Calculated properties

When the reaction HCOOH* → CHOH* + O* on Rh(111) precovered with 3.0 CH2CHCH2 per nm² (1.01 nm² cell) is calculated with harmonic transition-state theory on optB88-vdW//rev-vdW-DF2 (remark: the same calculation in rev-vdW-DF2 missed its lab check on clean surfaces' barriers), the log10 of the forward rate constant in s⁻¹ at 200 °C is 2.3, the log10 of the forward rate constant in s⁻¹ at 300 °C is 4.0 and the log10 of the forward rate constant in s⁻¹ at 400 °C is 5.2.

When the reaction O-H* + Y(MeCp)3 → O-Y(MeCp)2* + MeCpH (first ligand exchange) on OH-covered bixbyite Y₂O₃(111), bridging OH site density 3.1 per nm² (A = 1.94 nm² per surface cell) is calculated with RPBE//r2SCAN+rVV10 (remark: not checked against measurements), the adsorption energy before reaction, E(adsorbed) − E(separated) is 0.46 eV, the reaction energy from separated reactants to separated products is 0.23 eV, the ΔE_rxn from the separated reactants to the separated products, at the most favourable site found is -0.04 eV, the energy of reaction from isolated reactants to adsorbed products, before any product desorbs is 0.70 eV and the desorption energy of the volatile product is -0.48 eV.

We ran LAK on r2SCAN geometries on an In atom (neighbours O at 2.03, 2.07, 2.15, 2.22 and 2.27 Å; nearest metal Ga at 3.01 Å; 2.2 Å from the defect) at an O vacancy (charge +2; the missing O was bonded to 1 In, 1 Ga and 1 Zn; nearest metals Zn at 1.9 Å, In at 2.2 Å, Zn at 2.5 Å, Ga at 3.1 Å and Zn at 3.4 Å) in InGaZnO₄ (amorphous, quench rate = 270 K/ps) (remark: such values missed their lab check, which had only other elements; a learned potential made the glass; includes a lasting rearrangement of the glass; the sign means little, as η is near 1) and found that its C_Q(¹¹⁵In) is -269 MHz and its η_Q is 0.99.

When Mg substituting for Ga adjacent to In substituting for Ga (MgGa–InGa) in β-gallium(III) oxide (charge +1, spin 1, on the Ga site with 6 O at a mean 2.00 Å and the Ga site with 6 O at a mean 2.00 Å, about C1 symmetry, nucleus: In with 6 O at 2.07 to 2.20 Å, part of the defect, 3.66 Å from the atom with the most spin) is calculated with HSE06 hybrid DFT, the NQCC of ¹¹⁵In is 117 MHz, the quadrupolar asymmetry parameter η_Q is 0.26, the site spin magnetisation (Voronoi-cell integration) is 0.000 electrons and the integrated d spin density inside the atomic PAW sphere is 0.001 electrons.

When a 3-atom Sb cluster on bare rutile TiO2(110) (lowest heaped or upright form) is calculated with r2SCAN+rVV10 (remark: depends on the slab's thickness), the smallest Sb-Sb separation within the cluster is 2.64 Å, the distance to the nearest surface O atom is 2.03 Å, the total Bader charge of the cluster is 1.00 e, the Hirshfeld net spin population N↑ − N↓ of the cluster is 0.0 μ_B and the adhesion energy relative to the free cluster frozen in its supported geometry (positive = bound) is 2.01 eV.

We ran DFT (PBEsol) on the band of the Si-O stretch of OH bonded to Hf and Si (one mode per cell) at the reacting site after the step O-Hf(OMe)3* → O-HfH(OMe)2* + H2C=O (earlier: Hf(OMe)4 monomer binds at O-H and loses OMe as MeOH) on (101)-oriented alpha-cristobalite SiO₂ with 4.9 Q3 Si-OH surface sites per nm² (in-plane cell area of 1.6 nm²) (remark: not checked against measurements; another conformer than in r2SCAN+rVV10; the product may have lower forms; rough, from few k-points) and found that its IR band intensity per simulation cell (sum over both field directions parallel to the surface) is 220 km/mol.

We ran HSE06 hybrid DFT on a single oxygen vacancy flanked by 2 N that substitute for 2 O, near the interface of amorphous HfO₂ on amorphous SiO₂ (in the amorphous HfO₂, 1.2 Å away from interface 1) (remark: one site in one model; involves a charge at which two N have bonded as N2 or its anion; the defect moves or rebonds away from this site) and found that its total spin magnetic moment (q = +5) is 1 μ_B and its Hirshfeld spin on the main spin-bearing atom, N, q = +5 is 0.41 μ_B.

When gaseous Co(MeCp) (name: (methylcyclopentadienyl)cobalt) is calculated with binary-encounter-Bethe (BEB) theory on G0W0 levels//ωB97X-D3(BJ) (remark: not checked against measurements), the peak electron-impact TICS is 20.4 Å² and the electron energy at the peak of the ionisation cross section is 78 eV.

We ran r2SCAN on r2SCAN+rVV10 geometries on an F atom (in F5Ta; bonded to Ta; F-Ta 1.87 Å; one of 3 alike) of reacted TaF5 (turned into ClF5Ta (with Cl from the slab, on Si)) on silicon (100) surface in the 2×1 reconstruction with one chlorine atom bonded to each dimer atom (adsorbate coverage of 0.85 per nm²) (remark: other products may be lower) and found that its Bader charge on F in the ground state is -0.64 e, its Q_Bader of F (final state, incl. core-hole charge) is 0.05 e and its adsorbate Bader electron gain in the core-hole state (overstates charge transfer) is 0.19.

When 4H-SiC(000-1), with one H on each top C atom, after replacing 1.0 H per nm² by Cl (0.98 nm² cell) is calculated with RPBE//r2SCAN+rVV10 (remark: on the hexagonally stacked one of this polytype's two terraces; r2SCAN+rVV10 missed its lab check on level shifts), the ΔV_vac relative to the unmodified surface, referenced to the bulk-like potential in the slab interior is 0.45 eV.

When an O atom (bonded to 1 In and 3 Zn; 3.43 Å from the defect) at an O vacancy holding one H (charge +1; as H on metal; the missing O was bonded to 1 In and 2 Zn; nearest metals Zn at 1.9 Å, Zn at 2.0 Å, In at 2.3 Å, Zn at 2.8 Å and Zn at 3.1 Å) in a-InGaZnO (In:Ga:Zn = 5:1:6) is calculated with HSE06 on r2SCAN geometries (remark: such values missed their lab check; a learned potential made the glass; includes a lasting rearrangement of the glass), the ¹⁷O C_Q is 2.21 MHz.

When Mg on Zr's site next to Sc on Zr's site in monoclinic ZrO2 (P21/c) (in its lowest form at each charge) is calculated with r2SCAN meta-GGA (remark: the pair may not be bound; not checked against measurements), the minimum principal component of the elastic dipole tensor, charge state -3, Fermi level at the valence band maximum (positive for expansion) is -3.7 eV, the intermediate principal value of the elastic dipole tensor (positive = expansive) for charge state -3, Fermi level at the VBM is -1.2 eV and the most positive principal value of the elastic dipole tensor for charge state -3, Fermi level pinned at the VBM (positive for an expansive defect) is 10.7 eV.

When MgZnO₂:W (space group Pmc2₁) with W substituting 6.25% of Zn, [W_Zn] = 1.3×10²¹ cm⁻³ (ordered alloy, periodic array of neutral dopants, at the undoped r2SCAN lattice, site symmetry 1, no spin-orbit coupling) is calculated with TASK on r2SCAN geometries (remark: not checked against measurements; another form is close in energy, and other methods may prefer it), the band center of the lowest majority-spin W d-derived CB state above the valence-band maximum is 3.96 eV, the lowest majority-spin conduction-band W d level, bottom relative to E_VBM is 3.95 eV, the E_top(lowest majority-spin W d, CB) − E_VBM is 3.97 eV, the occupied fraction of the lowest W d-derived majority-spin level inside the conduction band is 0.0 % and the share on W of the lowest majority-spin W d level in the conduction band is 75 %.

We ran rev-vdW-DF2 on an ordered monolayer of the amine C18H39N (R-NH2 → RNH2*, R = octadecyl) on clean Ru(0001) (packing density 4.54 molecules/nm², 2 per supercell) and found that its no. of gauche bonds in tails is 0 per cell, its number of adsorbate–surface bonds averaged over the molecules is 1 per molecule and its average N–Ru bond length (molecule–surface) is 2.24 Å.

We ran rev-vdW-DF2 on AlH₂F* on Al/Ru-terminated RuAl(110) (remark: this method missed its lab check) and found that its adsorption energy (negative values indicate binding) is -3.77 eV and its E_f [reference phases: Al(s), HF(g), H₂(g)] is -4.21 eV.

When randomly placed Rh atoms on Al sites in aluminum (Al) (Fm3̄m, no. 225) (c = 12.0/100 per lattice site) is calculated with DFT (PBEsol), the electronic density of states at the Fermi energy, N(E_F) is 0.36 states/(eV atom).